DFT results

## Cu₂GaAlO₄ (C2/m), under biaxial strain of -1.5% in the (001) plane
PET-OMat-S (machine-learned potential) results
mean atomic volume: 11 Å³ per atom

## P, 2D form
PET-OMat-S (machine-learned potential) results
lowest ω_opt(Γ) (< 0 if imaginary): 127.8 cm-1

## B₈N₇P (Cm)
PET-MAD-S 1.6 (machine-learned potential) results
formation energy per atom: -1.0 eV/atom

## TiMoRe₂ (Fm3̄m)
DFT-PBE results
mass density: 14.05 g/cm^3
average nearest-neighbor distance: 2.706 angstrom
a: 6.249 angstrom
⟨d⟩ from the Re site to its 8 NNs: 2.706 angstrom